Simulation summary

GaN, Li replacing Ga (Li$_{\mathrm{Ga}}$), charge 0, spin 1, about Cs symmetry, nucleus: Ga with 4 N at 1.94 to 1.95 Å, 3.54 Å from the atom with the most spin / r2SCAN on HSE06 geometries (remark: the isotropic part lacks core polarization; in a test radical the isotropic part was over 25% off the all-electron value) / ⁶⁹Ga isotropic hyperfine coupling: -8.52 MHz / dipolar hyperfine coupling T(⁶⁹Ga) (A∥ = A$_{iso}$ + 2T): 0.28 MHz